According to rev-vdW-DF2//r2SCAN+rVV10, restructured a-Si₃N₄ with NH₂ and NH groups after substituting F for 0.9 NH₂ groups per nm² (1.16 nm² cell) (remark: one patch of a glass that a learned potential made) has a vacuum-level shift ΔE_vac from the unmodified surface, with the slab-interior potential as reference of 0.07 eV.
At the HSE06//r2SCAN+rVV10 level, initially clean amorphous HfO₂ after adsorption of 0.8 HF/nm² (1.20 nm² cell) (remark: one patch of a glass that a learned potential made) shows a vacuum-level shift ΔE_vac from the unmodified surface, with the slab-interior potential as reference of -0.04 eV.
At the RPBE//r2SCAN+rVV10 level, initially unpassivated, dimerized silicon (100) in the buckled p(2×2) structure, after adsorbing 1.7 chlorine atoms per nm² (1.18 nm² cell) (remark: r2SCAN+rVV10 missed its lab check on level shifts) shows a vacuum-level shift ΔE_vac from the unmodified surface, with the slab-interior potential as reference of 0.26 eV.